{"compound": "Al2(CN2)3(11-20) slab", "space_group": "R-3c, rhombohedral", "system": "outermost layer CN4, subsurface 2 C", "method": "r2SCAN meta-GGA", "computed gap at face [eV]": 1.93}
{"compound": "ScGa3N4", "space_group": "Cm, monoclinic", "system": "vanadium incorporated on the Sc sublattice", "method": "HSE06 hybrid DFT", "remark": "further charges may be stable", "transition level above valence band (+2/+1) [eV]": 1.45, "transition level below conduction band (+2/+1) [eV]": 1.93, "transition level above valence band (+1/0) [eV]": 2.36, "transition level below conduction band (+1/0) [eV]": 1.02}
{"compound": "InGaZnO4", "space_group": "P2/m, monoclinic", "system": "v_O-Zn_Ga, ordered alloy", "method": "r2SCAN meta-GGA", "binding energy (positive if they attract) (Zn_Ga(-1) + v_O(+2) → Zn_Ga–v_O(+1)) [eV]": 1.17, "binding energy (positive if they attract) (Zn_Ga(-1) + v_O(0) → Zn_Ga–v_O(-1)) [eV]": 0.25}
{"compound": "Li3AlN2", "space_group": "Ia-3, cubic", "system": "C_N defect, 24d site (0.22, 0, 0.25), growth conditions most favorable to the defect", "method": "r²SCAN with HSE06 band edges", "formation energy with Fermi level at valence band top (charge +2) [eV]": 1.24, "formation energy with Fermi level at valence band top (charge +1) [eV]": 0.85, "formation energy with Fermi level at valence band top (charge 0) [eV]": 1.84, "formation energy with Fermi level at valence band top (charge -1) [eV]": 3.94}
{"compound": "NdB3O6", "space_group": "C2/c, monoclinic", "system": "C_O defect, Wyckoff position 8f (0.1, 0.31, 0.99)", "method": "HSE06 hybrid DFT", "remark": "further charges may be stable; 4f levels left out", "transition level above valence band (-1/-2) [eV]": 3.99, "transition level below conduction band (-1/-2) [eV]": 3.39}
{"compound": "weberite Na2NiCrF7(010) slab", "system": "outermost layer half a plane of NaNiF, subsurface 2 F, from the bulk band edges", "method": "HSE06 hybrid DFT", "electron affinity [eV]": 2.31}
{"compound": "BaCu2SnSeS3(010) slab", "space_group": "P1, triclinic", "system": "outermost layer half a plane of Ba, subsurface Se, from the bulk band edges", "method": "HSE06 hybrid DFT", "ionization energy [eV]": 4.12}
{"compound": "orthorhombic LaScO3", "system": "neutral v_Sc defect, Sc-rich chemical potentials", "method": "r2SCAN meta-GGA", "unrelaxed formation energy [eV]": 15.53, "change of net moment [μB]": 1}
{"compound": "BaIrSi", "space_group": "P4/nmm", "method": "r²SCAN+rVV10", "exfoliation energy [meV/Å²]": 39.4, "exfoliation energy [meV/atom]": 111, "layer states at Fermi level [per eV per atom]": 1.00, "layer work function [eV]": 2.48, "layer thickness between outermost nuclei [Å]": 5.65}
{"compound": "cubic CsGeBr3", "space_group": "Pm-3m", "system": "(221) surface, ending in GeBr2 over CsBr, from the bulk band edges", "method": "r²SCAN+rVV10", "electron affinity [eV]": 4.10}
{"compound": "TaNbO5", "space_group": "P21/c", "system": "(30-2) surface, ending in half a plane of O over half a plane of O and NbO", "method": "r2SCAN meta-GGA", "surface energy [J/m²]": 0.60}
{"compound": "Sr2BN2F", "space_group": "Pnma, orthorhombic", "system": "v_Sr defect, 4c site (0.18, 0.25, 0.52)", "method": "r²SCAN with HSE06 band edges", "remark": "further charges may be stable", "transition level above valence band (-1/-2) [eV]": 1.26, "transition level below conduction band (-1/-2) [eV]": 2.48}